| Crystal | Space group | System | Method | Remark | Result |
|---|---|---|---|---|---|
| (023)-oriented orthorhombic Ta2VN5 surface | #63 | - | DFT-r2SCAN | - | surface energy γ 1.0 J m-2 |
| BiMg2V3O12 | C2/c | - | r2SCAN+U | - | density 4.33 g/cc; formation energy with respect to competing phases 58 meV/atom |
| monoclinic Tl2TiF6 | #12 | - | DFT-r2SCAN | - | V/N 18 A^3/atom |
| cubic RaBe13 | #226 | - | DFT-r2SCAN | - | calculated VBM–CBM gap 0.0 eV |
| Ti6PtCd | Pm-3 | neutral Cd vacancy | DFT-r2SCAN | - | change in net magnetic moment per vacancy 1.74 μB |
| monoclinic Pd2ZnSi | #4 | - | DFT-r2SCAN | - | ΔE_f -0.5 eV atom⁻¹ |
| hexagonal Th7Co4Si9 | #174 | - | DFT-r2SCAN | - | total magnetic moment per atom 0.0 Bohr magnetons per atom |
| monoclinic MgTlAs | #11 | V_Mg^{×} defect, Mg-rich | DFT-r2SCAN | - | formation energy 2.3 eV |
| monoclinic Mg2SbN3 | #15 | - | DFT-r2SCAN | - | ΔE_f -0.5 eV atom⁻¹ |
| rhombohedral SrCa3P2I2 | #166 | - | DFT-r2SCAN | - | ΔE_f -1.6 eV atom⁻¹ |
| monoclinic AgCuMgSiTe3Se | #7 | carriers: holes | HSE06 with spin-orbit coupling where it matters, at 300 K | - | hole density-of-states effective mass (HSE06) 0.48 mₑ |
| (110)-oriented cubic B8SbAs7 surface | #216 | - | DFT-r2SCAN | - | surface energy γ 1.7 J m-2 |
| cubic Mo3Pd25In4 | #225 | - | DFT-r2SCAN | the magnetic order is undecided | highest magnetic moment on any atom 0.45 μB; magnetization 0.07 T; absolute value of the spin polarization at E_F 8 %; energy change from FM to the most stable non-FM ordering 0.0 meV per magnetic atom |
| rhombohedral TlFe(BO3)2 | #148 | - | r2SCAN+U | - | V/N 10 A^3/atom |
| Li3AsSe4 | I-42m | - | r2SCAN+rVV10 | - | B_0 30 GPa |
| tetragonal TiVO4 | #82 | - | r2SCAN+U | - | B_0 197 GPa |
| cubic Ba4Be4Ge19 | #217 | - | DFT-r2SCAN | - | modulus of elasticity in shear 55 GPa; Young's modulus E 129 GPa |
| (12-30)-oriented hexagonal CsHf3Te3 surface | #176 | - | r2SCAN+rVV10 | - | E_vac − E_F 3.4 eV |
| chalcopyrite magnesium silicon phosphide | - | V_Mg^{×} defect, Mg-rich | DFT-r2SCAN | - | formation energy 4.3 eV |
| rhombohedral CaNi | #166 | - | DFT-r2SCAN | the magnetic order is undecided | highest magnetic moment on any atom 0.17 μB; magnetization 0.03 T; absolute value of the spin polarization at E_F 30 %; energy change from FM to the most stable non-FM ordering 0.0 meV per magnetic atom |
| monoclinic Sr7Si21N32 | #8 | - | DFT-r2SCAN | - | B_0 168 GPa |
| KSr2LaGe2Se2S6 | P-1 | (010) surface | r2SCAN+rVV10 | - | IP 6.2 eV |
| orthorhombic Ba2CdSbP | #36 | - | r2SCAN+rVV10 | - | V/N 34 A^3/atom |
| triclinic Cu2B2O5 | #2 | - | r2SCAN+U+rVV10 | - | modulus of elasticity in shear 46 GPa; Young's modulus E 122 GPa |
| (114)-oriented scheelite-type neodymium tantalate surface | - | - | DFT-r2SCAN | - | surface energy γ 1.1 J m-2 |
| Ac2Th2O7 | Fd-3m | (110) surface | r2SCAN+rVV10 | - | surface energy γ 1.2 J m-2 |
| rhombohedral Sn3GeTe4 | #160 | - | r2SCAN+rVV10 | - | modulus of elasticity in shear 23 GPa; Young's modulus E 58 GPa |
| hexagonal NiCu12Ga3 | #194 | - | DFT-r2SCAN | - | modulus of elasticity in shear 54 GPa; Young's modulus E 144 GPa |
| orthorhombic Mg26O25 | #47 | - | DFT-r2SCAN | - | modulus of elasticity in shear 48 GPa; Young's modulus E 116 GPa |
| monoclinic Ni3PtSi4 | #11 | - | DFT-r2SCAN | - | V/N 13 A^3/atom |
| Au3TaTe4 | P-43m | - | HSE06 with spin-orbit coupling | - | offset of the lowest direct bandgap above the fundamental bandgap (HSE06 hybrid functional with spin–orbit interaction) 0.25 eV; HSE06 band gap reduction due to spin-orbit coupling 0.10 eV |
| (10-10)-oriented hexagonal NiSn surface | #194 | - | RPBE | - | RPBE adsorption energy of H -0.36 eV; CO adsorption energy (RPBE) -1.10 eV; RPBE adsorption energy of H relative to that of CO 0.74 eV |